We ran r2SCAN+U+rVV10 on AgMnBrCl6 (C2) and found that its occupation n_4d per Ag atom is 9.5, its occupied Ag 4d band centre relative to the VBM is -3.44 eV, its occupation n_3d per Mn atom is 5.1, its occupied Mn 3d band centre relative to the VBM is -3.96 eV, its occupation n_4p per Br atom is 4.9 and its occupied Br 4p band centre relative to the VBM is -1.86 eV. When Ti5GeSb3 (P63/mcm) is calculated with r²SCAN, the atomic volume is 18 A^3/atom. We ran r2SCAN+rVV10 shifted to the HSE06 gap on ZrSnSe3 (C2/m) and found that its theoretical offset of the absorption onset above the band gap is 0.08 eV, its energy at which direct absorption first reaches 10 per micrometre is 2.00 eV, its absorption coefficient at 589 nm from direct transitions is 18 per μm and its η_max of an ideal 0.5 μm thick solar cell (direct transitions only) is 29.8 %. We ran r²SCAN on SrCuSi2 (Pnma) and found that its strontium electric field gradient (Vzz) is 1.85 ×10²¹ V/m², its asymmetry parameter of the electric field gradient at Sr is 0.64, its Sr NQCC (absolute value) is 13.6 MHz, its Sr NQR frequency ν_NQR (highest line) is 2.19 MHz, its copper electric field gradient (Vzz) is -1.81 ×10²¹ V/m² and its asymmetry parameter of the electric field gradient at Cu is 0.67. We ran r²SCAN on MnRh6Pt (P4/mmm) and found that its log-log slope of magnetic moment versus volume is 0.82 and its bulk modulus of elasticity is 247 GPa. We ran r²SCAN on Ni4Rh4Pt (I4/mmm) and found that its magnetisation μ0M is 0.79 T and its spin polarization at EF is -31 %. When hexagonal WSi2 (P6222) is calculated with r²SCAN, the tungsten electric field gradient (Vzz) is -10.3 ×10²¹ V/m², the asymmetry parameter of the electric field gradient at W is 0.22, the silicon electric field gradient (Vzz) is -1.39 ×10²¹ V/m² and the asymmetry parameter of the electric field gradient at Si is 0.89. We ran r2SCAN+U on NiIr2F9 (P321) and found that its nickel electric field gradient (Vzz) is 2.17 ×10²¹ V/m², its asymmetry parameter of the electric field gradient at Ni is 0.00, its Ni NQCC (absolute value) is 8.50 MHz and its Ni NQR frequency ν_NQR (highest line) is 4.25 MHz. We ran r²SCAN on HfRhCuIn (F-43m) and found that its avg. Bader vol. (Hf) is 13.6 Å3, its avg. Bader vol. (Rh) is 20.6 Å3, its avg. Bader vol. (Cu) is 14.7 Å3 and its avg. Bader vol. (In) is 17.1 Å3. When Rb3LaCe2Te6 (C2/m) is calculated with r2SCAN+rVV10, the atomic volume is 40 A^3/atom. We ran r²SCAN on Sc6NiBi2 (P-62m) and found that its average net Bader charge per Sc atom is 1.26 e, its average net Bader charge per Ni atom is -3.27 e and its average net Bader charge per Bi atom is -2.13 e. We ran HSE on SrSi(PO4)2 (C2/m) and found that its theoretical direct band gap is 7.64 eV and its theoretical Eg^SOC is 7.49 eV.